Calculated properties

formula  symmetry  system  functional  remark  result
BaMgZn₂Al₂  P3̄m1  Znᵢ[0] center, 24-atom simulation cell  DFT (r2SCAN)  -  maximum host-atom displacement 0.948 Å
TiNiAg(110) slab  I4mm  slab thickness = 11.2 Å  hybrid DFT (HSE06)  doubtful: it includes the strain energy of another functional's geometry  surface energy 1.72 J/m2
Ta₂NbW₄  Cm  Hf_Ta center (8-fold site), 1 in every 8 substituted  hybrid DFT (HSE06)  -  DOS within ~0.4 eV of E_F 0.589 states/eV per atom
Mg₃IrCu(100) slab  Cmcm  slab thickness = 8.9 Å  r2SCAN+SOC  doubtful  DOS within ~0.2 eV of E_F 0.454 states/eV per atom